Computed values

SrAl₄O₇ (C2/c, #15) (+1% [010] uniaxial strain) was studied in rigid-ion Morse (force field), where its E(ε) − E(0) equals 0.545 meV atom⁻¹ and its uniaxial tensile stress (negative in compression) equals 1.393 GPa. Within DFT (PBEsol), Ti₄N₃ (Cmmm, #65) is found to have a room-temperature resistivity of 25.5 uOhm cm. Within HSE06 hybrid DFT, ordered Mg₀.₂Zn₀.₈Se₀.₄Te₀.₆ (R3m, #160) (+2% [11̄00] uniaxial strain) is found to have a calculated minimum direct energy gap of 1.483 eV, an E(ε) − E(0) of 2.079 meV atom⁻¹ and a uniaxial tensile stress (negative in compression) of 1.217 GPa. Sn4Se3Te (Cmmm) was studied in r2SCAN meta-GGA, where its density ρ equals 6.128 g/cm^3, its mean NN distance equals 3.019 angstrom, its unit-cell edge length a equals 8.613 angstrom, its lattice parameter b equals 12.23 angstrom, its c lattice constant equals 4.320 angstrom and its avg. NN distance at the Sn site (6 neighbors) equals 3.053 angstrom. Within r2SCAN0, Cd₄Zn₃S₆Se (R3m, #160) (at a pressure of 2 GPa) is found to have a calculated bandgap of 2.77 eV. Sc₂YAl₂N₅ (R3m, #160) was studied in HSE06 hybrid DFT, where its compression modulus equals 220 GPa. Sr₂PtPd₃ (R3̄m, #166) (biaxial ε∥ = +0.8%, (101̄0) plane) was studied in DFT (PBEsol) (remark: without LO-TO splitting), where its maximum zone-center phonon frequency (no LO-TO splitting) equals 218 cm⁻¹. Nb₃TiMo₄ (P4/mmm, #123) was studied in DFT (PBEsol), where its lowest zone-center optical phonon frequency (negative if imaginary) equals 57.75 cm⁻¹.